First-principles data

Calculations on the (11-20) surface of Mn2AsSb (space group P-6m2) (3.7 Å film) with r²SCAN yield a density of states within about 0.2 eV of the Fermi energy of 0.544 states/eV per atom and a maximum site-projected spin moment of 4.054 μ_B. With r²SCAN+SOC, we obtain for Y5PtS4 (space group I4/mmm) a density of states within about 0.2 eV of the Fermi energy of 0.462 states/eV per atom. With HSE06, we obtain for LaPtGe3 (space group I4mm) a density of states within about 0.2 eV of the Fermi energy of 0.212 states/eV per atom. With r²SCAN+SOC, we obtain for the (001) surface of Zn2ZrGe2 (space group Cmcm) (7.6 Å film) a density of states within about 0.2 eV of the Fermi energy of 0.405 states/eV per atom. Calculations on Ca2Pd2Cu (space group Immm) with r²SCAN yield a density of states within about 0.2 eV of the Fermi energy of 0.313 states/eV per atom. Calculations on BaZrPd₂Sb₂ (space group P-3m1) with WC yield a density of states within about 0.2 eV of the Fermi energy of 0.476 states/eV per atom. With PBEsol, we obtain for the (101) surface of Zr₂MoGe₂ (space group P4/mbm) (9.9 Å slab) a density of states within about 0.2 eV of the Fermi energy of 0.661 states/eV per atom. Calculations on the (11-20) surface of Sc₃HfSn₂C₂ (space group P3m1) (6.7 Å slab) with optB88-vdW yield a density of states within about 0.2 eV of the Fermi energy of 0.488 states/eV per atom.